Computed values

With DFT (r2SCAN), we obtain for the (110) surface of Ag2HgSiSe2S2 (C2) (ending in half a plane of Hg over Se and, on the other side, ending in half a plane of Hg over S) a mean surface energy of 0.30 J/m² and a mean tensile surface stress averaged over directions of -0.1 N/m.

With DFT (r2SCAN), we obtain for a (31-1)-oriented rubidium lithium molybdate surface (Cc, no. 9) (terminated by O over O) a mean surface energy of 0.35 J/m², a filled surface states above valence top of 0.70 eV and a mean tensile surface stress averaged over directions of 0.1 N/m.

With DFT (r2SCAN), we obtain for a (0001)-oriented ZrOsGe surface (P-62m, no. 189) (terminated by Zr3Ge over Os3Ge2 and, on the other side, terminated by Os3Ge2 over Zr3Ge) a mean surface energy of 2.44 J/m² and a mean tensile surface stress averaged over directions of 1.2 N/m.

Calculations on the (001) surface of PdAuF4 (C2/c) (ending in F over PdF2 and, on the other side, ending in Au over F) with DFT (r2SCAN) yield a mean surface energy of 0.34 J/m² and a mean tensile surface stress averaged over directions of 0.8 N/m.